First-principles data

intermetallic AgAu$_{5}$Cd$_{2}$ (I4/mmm) was studied in r2SCAN, where its formation energy equals -0.15 eV atom⁻¹.
Ga$_{2}$Al$_{2}$BiSb$_{3}$ (gallium aluminum bismuth antimonide) (C2) was studied in r2SCAN+rVV10, where its formation energy equals -0.16 eV atom⁻¹.